Simulation summary

Formula	Space group	Case	Functional	Result
Ta5WCo4	P4/mmm	-	vdW-DF3-opt1	average DOS within approximately ±0.2 eV of the Fermi level 1.052 states/eV per atom
Ti2Mo5Co	Pmmm	+3% uniaxial strain along [100], other dimensions held	r²SCAN	average DOS within approximately ±0.2 eV of the Fermi level 0.721 states/eV per atom; spin polarization ratio near the Fermi energy 16.13 %; largest single-site spin moment (m_max) 1.581 μB; strain energy per atom 14.34 meV per atom; tension-positive uniaxial stress 9.885 GPa